According to r2SCAN meta-GGA, Na at the Cu/β-Si3N4 coincidence phase boundary, (111) plane of Cu against (0001) plane of β-Si3N4 (area per solute 0.50 nm², supercell with 9:1 surface cells, rotation angle 0°, in-plane strains in Si3N4 of -0.3% and -0.3%) (remark: not checked against measurements; an idealized interface, with no sites tried inside the Si3N4; may not be fully relaxed; the conductor would break within itself first; the fracture surfaces are metastable; includes a transfer of charge that parted faces wouldn't have) has a free-surface segregation energy from a substitutional site in bulk Cu (negative if bound) (solute on the Si3N4 fracture surface) of -3.61 eV.

At the r2SCAN meta-GGA level, nickel at a Σ = 27 (115)[1-10] symmetrical tilt boundary in an fcc copper bicrystal (1 solute atom per 1.00 nm²) (remark: not checked against measurements) shows a free-surface segregation energy from a substitutional site in bulk Cu (negative if bound) (solute at its most stable site on either fracture surface) of 0.00 eV.

At the r2SCAN+rVV10 level, Ni dopant at the coincidence-site-lattice interface between Cu(111) and two stacked graphene sheets (one solute atom per 0.66 nm², matched at 12:13 surface cells, rotated by 16.1°, graphene strained by -1.5% and -1.5%) (remark: not checked against measurements; an idealized interface, with no sites tried inside the graphene) shows a free-surface segregation energy from a substitutional site in bulk Cu (negative if bound) (solute on the Cu fracture surface) of 0.03 eV.